{"compound": "a-In–Ga–Zn–O with cation ratio In:Ga:Zn = 1:4:1", "system": "O atom (neighbours Ga at 1.86 Å (which has 4 O), Ga at 1.89 Å (3 O), Zn at 1.98 Å (4 O); 3.09 Å from the defect) at an O vacancy holding one H (charge 0; as H on metal; the missing O was bonded to 3 Ga; nearest metals Ga at 1.8 Å, Ga at 2.1 Å, Ga at 2.3 Å, Zn at 2.8 Å and Ga at 3.1 Å)", "method": "r²SCAN", "remark": "not checked against measurements; a learned potential made the glass; this form is never the stable one in HSE06", "isotropic ¹⁷O hyperfine coupling [MHz]": -97.0, "principal ¹⁷O hyperfine value (smallest in size) [MHz]": -87.0, "principal ¹⁷O hyperfine value (middle in size) [MHz]": -88.0, "principal ¹⁷O hyperfine value (largest in size) [MHz]": -115}
{"compound": "InGaZnO4 in the amorphous state", "system": "O atom (neighbours Ga at 1.94 Å (which has 5 O), Zn at 1.97 Å (4 O), In at 2.20 Å (5 O), In at 2.33 Å (4 O); 2.62 Å from the defect) at an O vacancy with one H 2.5 Å away (charge 0; as H on metal; the missing O was bonded to 2 In and 2 Zn; the metals nearest to the vacant site are In at 2.3 Å, Zn at 2.4 Å, Zn at 2.4 Å, In at 2.8 Å and Zn at 2.9 Å)", "method": "r²SCAN", "remark": "not checked against measurements; a learned potential made the glass; it may ionize in a larger cell; this form is never the stable one in HSE06", "isotropic ¹⁷O hyperfine coupling [MHz]": -95.0, "principal ¹⁷O hyperfine value (smallest in size) [MHz]": -87.0, "principal ¹⁷O hyperfine value (middle in size) [MHz]": -87.0, "principal ¹⁷O hyperfine value (largest in size) [MHz]": -109}
{"compound": "a-In–Ga–Zn–O with cation ratio In:Ga:Zn = 1:1:2", "system": "O atom (neighbours Zn at 1.99 Å (which has 5 O), In at 2.15 Å (6 O), In at 2.16 Å (5 O); 3.19 Å from the defect) at an O vacancy with one H 3.6 Å away (charge 0; as H on metal; the missing O was bonded to 1 In, 1 Ga and 2 Zn; the metals nearest to the vacant site are In at 2.0 Å, In at 2.0 Å, Zn at 2.1 Å, Ga at 2.6 Å and Zn at 3.3 Å)", "method": "r²SCAN", "remark": "not checked against measurements; a learned potential made the glass; it may ionize in a larger cell; this form is never the stable one in HSE06", "isotropic ¹⁷O hyperfine coupling [MHz]": -44.2, "principal ¹⁷O hyperfine value (smallest in size) [MHz]": -37.3, "principal ¹⁷O hyperfine value (middle in size) [MHz]": -37.4, "principal ¹⁷O hyperfine value (largest in size) [MHz]": -57.9}
{"compound": "amorphous In-Ga oxide (In:Ga = 1:5)", "system": "O atom (neighbours Ga at 1.87 Å (which has 4 O), Ga at 1.89 Å (4 O), In at 2.17 Å (4 O); 6.4 Å from the defect) at an O vacancy holding one H (charge 0; as H on metal; the missing O was bonded to 1 In and 2 Ga; nearest metals Ga at 1.9 Å, In at 2.2 Å, Ga at 2.3 Å, Ga at 3.1 Å and Ga at 3.5 Å)", "method": "LAK on r²SCAN geometries", "remark": "not checked against measurements; a learned potential made the glass; this form is never the stable one in HSE06", "isotropic ¹⁷O hyperfine coupling [MHz]": -65.4, "principal ¹⁷O hyperfine value (smallest in size) [MHz]": -56.3, "principal ¹⁷O hyperfine value (middle in size) [MHz]": -56.4, "principal ¹⁷O hyperfine value (largest in size) [MHz]": -83.5}
{"compound": "amorphous In-Ga-Zn oxide (In:Ga:Zn = 3:2:1)", "system": "O atom (neighbours Ga at 1.85 Å (which has 3 O), Zn at 1.93 Å (4 O), In at 2.11 Å (5 O); 3.3 Å from the defect) at an O vacancy holding one H (charge 0; as H on metal; the missing O was bonded to 2 In, 1 Ga and 1 Zn; nearest metals Zn at 1.9 Å, Ga at 2.0 Å, In at 2.5 Å, In at 3.0 Å and In at 3.6 Å)", "method": "LAK on r²SCAN geometries", "remark": "not checked against measurements; a learned potential made the glass; it may ionize in a larger cell; this form is never the stable one in HSE06", "isotropic ¹⁷O hyperfine coupling [MHz]": -108, "principal ¹⁷O hyperfine value (smallest in size) [MHz]": -98.0, "principal ¹⁷O hyperfine value (middle in size) [MHz]": -98.0, "principal ¹⁷O hyperfine value (largest in size) [MHz]": -127}
{"compound": "a-In–Ga–Zn–O with cation ratio In:Ga:Zn = 5:1:6", "system": "O atom (neighbours Zn at 2.03 Å (which has 4 O), In at 2.14 Å (3 O), In at 2.17 Å (5 O), In at 2.21 Å (6 O); 3.26 Å from the defect) at an O vacancy with one H 2.7 Å away (charge 0; as H on metal; the missing O was bonded to 2 In and 2 Zn; the metals nearest to the vacant site are In at 2.0 Å, Zn at 2.0 Å, In at 2.2 Å, Zn at 2.7 Å and Ga at 3.6 Å)", "method": "r²SCAN", "remark": "not checked against measurements; a learned potential made the glass; this form is never the stable one in HSE06", "isotropic ¹⁷O hyperfine coupling [MHz]": -43.6, "principal ¹⁷O hyperfine value (smallest in size) [MHz]": -34.8, "principal ¹⁷O hyperfine value (middle in size) [MHz]": -34.9, "principal ¹⁷O hyperfine value (largest in size) [MHz]": -61.1}
{"compound": "indium zinc oxide (amorphous, 5 In per 1 Zn)", "system": "O atom (neighbours In at 2.10 Å (which has 5 O), In at 2.17 Å (5 O), In at 2.27 Å (6 O), In at 2.34 Å (5 O); 2.79 Å from the defect) at an O vacancy with one H 3.6 Å away (charge 0; as H on metal; the missing O was bonded to 4 In; the metals nearest to the vacant site are In at 2.0 Å, In at 2.2 Å, In at 2.4 Å, In at 2.5 Å and In at 3.5 Å)", "method": "LAK on r²SCAN geometries", "remark": "not checked against measurements; a learned potential made the glass; it may ionize in a larger cell; this form is never the stable one in HSE06", "isotropic ¹⁷O hyperfine coupling [MHz]": -42.4, "principal ¹⁷O hyperfine value (smallest in size) [MHz]": -35.0, "principal ¹⁷O hyperfine value (middle in size) [MHz]": -35.5, "principal ¹⁷O hyperfine value (largest in size) [MHz]": -56.6}
{"compound": "a-In–Ga–Zn–O with cation ratio In:Ga:Zn = 1:3:2", "system": "O atom (neighbours Ga at 1.82 Å (which has 3 O), Ga at 1.89 Å (4 O), Zn at 2.00 Å (3 O); 2.74 Å from the defect) with the most spin in its sphere at an O vacancy with one H 4.2 Å away (charge 0; as H on metal; the missing O was bonded to 2 In and 1 Ga; the metals nearest to the vacant site are Ga at 1.9 Å, Zn at 1.9 Å, Zn at 2.3 Å, In at 3.1 Å and Ga at 3.8 Å)", "method": "HSE06 on r²SCAN geometries", "remark": "not checked against measurements; a learned potential made the glass; this form is never the stable one in HSE06", "isotropic ¹⁷O hyperfine coupling [MHz]": -69.0, "principal ¹⁷O hyperfine value (smallest in size) [MHz]": -47.0, "principal ¹⁷O hyperfine value (middle in size) [MHz]": -48.0, "principal ¹⁷O hyperfine value (largest in size) [MHz]": -111}
{"compound": "indium zinc oxide (amorphous, 1 In per 5 Zn)", "system": "O atom (neighbours Zn at 1.98 Å (which has 4 O), Zn at 2.02 Å (4 O), Zn at 2.02 Å (4 O), In at 2.13 Å (4 O); 4.78 Å from the defect) at an O vacancy holding one H (charge 0; as H on metal; the missing O was bonded to 1 In and 3 Zn; nearest metals Zn at 1.9 Å, Zn at 2.2 Å, Zn at 2.2 Å, In at 2.7 Å and Zn at 3.1 Å)", "method": "LAK on r²SCAN geometries", "remark": "not checked against measurements; a learned potential made the glass; it may ionize in a larger cell; this form is never the stable one in HSE06", "isotropic ¹⁷O hyperfine coupling [MHz]": -39.0, "principal ¹⁷O hyperfine value (smallest in size) [MHz]": -30.0, "principal ¹⁷O hyperfine value (middle in size) [MHz]": -30.0, "principal ¹⁷O hyperfine value (largest in size) [MHz]": -57.1}
{"compound": "a-In–Ga–Zn–O with cation ratio In:Ga:Zn = 1:2:1", "system": "O atom (neighbours Ga at 1.85 Å (which has 4 O), Ga at 1.88 Å (4 O), Zn at 2.05 Å (5 O); 2.89 Å from the defect) at an O vacancy with one H 3.7 Å away (charge 0; as H on metal; the missing O was bonded to 1 In and 2 Ga; the metals nearest to the vacant site are In at 1.7 Å, Ga at 1.8 Å, In at 2.7 Å, Ga at 2.8 Å and Ga at 3.2 Å)", "method": "HSE06 on r²SCAN geometries", "remark": "not checked against measurements; a learned potential made the glass; it may ionize in a larger cell; this form is never the stable one in HSE06", "isotropic ¹⁷O hyperfine coupling [MHz]": -101, "principal ¹⁷O hyperfine value (smallest in size) [MHz]": -90.0, "principal ¹⁷O hyperfine value (middle in size) [MHz]": -90.0, "principal ¹⁷O hyperfine value (largest in size) [MHz]": -124}
{"compound": "a-In–Ga–Zn–O with cation ratio In:Ga:Zn = 2:1:3", "system": "O atom (neighbours Zn at 1.89 Å (which has 3 O), Zn at 1.93 Å (4 O), Zn at 2.06 Å (5 O), Zn at 2.14 Å (5 O); 2.22 Å from the defect) at an O vacancy with one H 3.5 Å away (charge 0; as H on metal; the missing O was bonded to 1 Ga and 3 Zn; the metals nearest to the vacant site are Zn at 1.6 Å, Zn at 2.0 Å, Zn at 2.0 Å, Zn at 2.2 Å and Zn at 3.2 Å)", "method": "r²SCAN", "remark": "not checked against measurements; a learned potential made the glass; this form is never the stable one in HSE06", "isotropic ¹⁷O hyperfine coupling [MHz]": -28.6, "principal ¹⁷O hyperfine value (smallest in size) [MHz]": -19.3, "principal ¹⁷O hyperfine value (middle in size) [MHz]": -19.6, "principal ¹⁷O hyperfine value (largest in size) [MHz]": -47.0}
{"compound": "indium gallium oxide (amorphous, 1 In per 2 Ga)", "system": "O atom (neighbours Ga at 1.83 Å (which has 3 O), Ga at 1.85 Å (4 O), Ga at 2.19 Å (4 O); 1.78 Å from the defect) at an O vacancy holding one H (charge 0; as H on metal; the missing O was bonded to 3 Ga; nearest metals Ga at 1.6 Å, Ga at 2.2 Å, Ga at 2.6 Å, Ga at 2.8 Å and Ga at 3.1 Å)", "method": "r²SCAN", "remark": "not checked against measurements; a learned potential made the glass; this form is never the stable one in HSE06", "isotropic ¹⁷O hyperfine coupling [MHz]": -51.0, "principal ¹⁷O hyperfine value (smallest in size) [MHz]": -34.0, "principal ¹⁷O hyperfine value (middle in size) [MHz]": -34.7, "principal ¹⁷O hyperfine value (largest in size) [MHz]": -84.2}
{"compound": "Ga2O3 in the amorphous state", "system": "O atom (neighbours Ga at 1.84 Å (which has 4 O), Ga at 1.92 Å (5 O), Ga at 1.98 Å (3 O); 3.33 Å from the defect) at an O vacancy holding one H (charge 0; as H on metal; the missing O was bonded to 3 Ga; nearest metals Ga at 1.7 Å, Ga at 2.5 Å, Ga at 2.7 Å, Ga at 3.2 Å and Ga at 3.7 Å)", "method": "LAK on r²SCAN geometries", "remark": "not checked against measurements; a learned potential made the glass; this form is never the stable one in HSE06", "isotropic ¹⁷O hyperfine coupling [MHz]": -92.0, "principal ¹⁷O hyperfine value (smallest in size) [MHz]": -81.0, "principal ¹⁷O hyperfine value (middle in size) [MHz]": -82.0, "principal ¹⁷O hyperfine value (largest in size) [MHz]": -112}
{"compound": "amorphous In-Ga-Zn oxide (In:Ga:Zn = 10:1:1)", "system": "O atom (neighbours Zn at 1.92 Å (which has 4 O), Ga at 1.94 Å (4 O), In at 2.24 Å (4 O), In at 2.28 Å (5 O); 3.47 Å from the defect) at an O vacancy holding one H (charge 0; as H on metal; the missing O was bonded to 2 In and 1 Ga; nearest metals In at 2.1 Å, Ga at 2.2 Å, In at 2.4 Å, Zn at 3.8 Å and In at 3.9 Å)", "method": "r²SCAN", "remark": "not checked against measurements; a learned potential made the glass; it may ionize in a larger cell; this form is never the stable one in HSE06", "isotropic ¹⁷O hyperfine coupling [MHz]": -68.8, "principal ¹⁷O hyperfine value (smallest in size) [MHz]": -56.4, "principal ¹⁷O hyperfine value (middle in size) [MHz]": -56.6, "principal ¹⁷O hyperfine value (largest in size) [MHz]": -93.4}
{"compound": "In2O3 in the amorphous state", "system": "O atom (neighbours In at 2.10 Å (which has 5 O), In at 2.10 Å (4 O), In at 2.26 Å (5 O), In at 2.34 Å (5 O); 2.89 Å from the defect) at an O vacancy holding one H (charge 0; as H on metal; the missing O was bonded to 4 In; nearest metals In at 2.4 Å, In at 2.5 Å, In at 2.5 Å, In at 2.5 Å and In at 2.6 Å)", "method": "HSE06 on r²SCAN geometries", "remark": "not checked against measurements; a learned potential made the glass; it may ionize in a larger cell; this form is never the stable one in HSE06", "isotropic ¹⁷O hyperfine coupling [MHz]": -54.3, "principal ¹⁷O hyperfine value (smallest in size) [MHz]": -44.7, "principal ¹⁷O hyperfine value (middle in size) [MHz]": -44.8, "principal ¹⁷O hyperfine value (largest in size) [MHz]": -73.4}